TiMoAlC [P6₃mc, No. 186], (11-20) surface, 7.5 Å film by r²SCAN+SOC (remark: doubtful: it includes the strain energy of another functional's geometry) => surface energy 2.67 J/m²
YScGe₂ [Pmc2₁, No. 26] by PET-OMAD-S (machine-learned potential) => formation energy -0.91 eV per atom
Mn₂Co₈AlIn₅ [P2/m, No. 10] by HISS => net magnetic moment 1.38 μB per atom
Hf₃V₂S₁₀ [C2/m, No. 12], isolated sheet, 2 layers by HSE06+D3(BJ) => net magnetic moment 0.13 μB per atom
Ti₃Ga₅ [Pmmm, No. 47], neutral gallium vacancy (V_Ga) (site 1 of 4), 32-atom cell by HSE => density of states within about 0.4 eV of the Fermi level 0.390 states/eV per atom
LaGa₂Ge₂ [P-3m1, No. 164], (11-20) surface, 6.6 Å film by GGA-PBEsol => density of states within about 0.2 eV of the Fermi level 0.308 states/eV per atom
Y₂CuAgSe₄ [Pm, No. 6] by WC => mean electron effective mass 0.53 electron masses
Ba₄N₂HBr [R-3m, No. 166], (11-20) surface, 6.0 Å film by TM => ionization potential 2.33 eV
HgAuCu₄Sb₂S₈ [Amm2, No. 38] by PET-OMat-S (machine-learned potential) => formation energy -0.14 eV per atom
MgAg₃Ga₃ [R-3m, No. 166] by r²SCAN => density of states within about 0.4 eV of the Fermi level 0.296 states/eV per atom
Ag2Cu3In [Cm], (010) surface, 7.6 Å film by HSE => theoretical band gap 0.00 eV
Ba₂SrRu₃O₉ [R-3m, No. 166] by r²SCAN => density of states within about 0.4 eV of the Fermi level 0.586 states/eV per atom
InGa₅Se₂S₄ [Cm, No. 8] by r²SCAN+D3(BJ) => volume 23.4 Å³ per atom
MnPtSe₄ [C2/m, No. 12], isolated sheet, 1 layer by r²SCAN+rVV10 (remark: not the ground state) => cleavage energy 0.35 J/m²
Sn₂Ge₇Si₇ [Pm, No. 6], substitutional antimony on the tin site (Sb_Sn) (next to 3 Ge and 1 Si), 1 in 4 by HSE => theoretical gap between filled and empty levels 0.000 eV
Co₂CuAgAl₄ [C222, No. 21] by WC => volume 13.0 Å³ per atom